| formula | symmetry | case | method | result |
|---|---|---|---|---|
| Ti2Ag3 | P4/nmm | (110) surface, 9.4 Å film | GGA-PBEsol | surface formation energy 1.58 J m⁻² |
| ScZr3Sn2 | P-4m2, #115 | Si substituting for Sn, 1-in-8 replacement | r²SCAN | electronic density of states near the Fermi level (within about 0.4 eV) 0.805 states/eV per atom |